amorphous In-Ga-Zn oxide (In:Ga:Zn = 4:1:1), Ga atom (bonded to 4 O; to 5 O without the defect; 2.49 Å from the defect) at interstitial H (charge -1; as a hydroxyl; nearest metals Ga at 2.5 Å, Ga at 2.5 Å, In at 2.6 Å, In at 2.7 Å and In at 2.8 Å)
functional: LAK on r2SCAN geometries
remark: such values missed their lab check; a learned potential made the glass; the structure isn't a minimum in HSE06; metals trap two of the electrons, and in HSE06 such forms are almost never as stable as charge +1
⁷¹Ga quadrupole coupling constant (C_Q): -24.2 MHz

H(ads) on NbSi2(10-12) (Si termination, N(CH3)2 precoverage 3.9 nm⁻²), 1.53 nm² cell
functional: RPBE//rev-vdW-DF2
remark: the same calculation in rev-vdW-DF2 missed its lab check on clean surfaces
E_f [reference species: H2(g)]: -0.26 eV
ΔE_ads relative to the clean surface (positive = weaker adsorption): 0.06 eV